According to AMSET (on r2SCAN's bands), Mg10Bi2Te7 (Imm2) (light: 520, lifetime: 1, gap: G0W0, bands: semilocal) has a mobility of electrons in the cell of 271.8 cm²/(V s) and a mobility of holes in the cell of 15.0 cm²/(V s).